Crystal; Space group; Functional; Result
CuPtO4; P21/c; r2SCAN+U; "closest Pt–O contact distance 1.94 Å; closest Cu–O contact distance 1.98 Å"
Ti3Nb3Ge4; Amm2; r²SCAN; "first-neighbor distance r(Ge–Ge) 2.50 Å; closest Ti–Ge contact distance 2.58 Å; closest Nb–Ge contact distance 2.63 Å"